First-principles data

Q: What does DFT-PBEsol give for MnP2O7 in #176 (AFM stacking of FM (0001) layers)?
A: The magnetic moment is 0.0 μB per atom.

Q: What does DFT (LDA) give for Mo2CoAl in #216 (in the unit cell of Cr2CoAl)?
A: The magnetic moment is 0.0 μB per atom.

Task: estimate the PBE+D3(BJ) result for WReSe4 in #187 (at 1 GPa).
Answer: magnetic moment 0.0 μB per atom

Task: estimate the AM05 result for HfMn3Fe3SiGe5 in P2 (+1.6% biaxial strain in the (100) plane, other dimensions held).
Answer: magnetic moment 0.8 μB per atom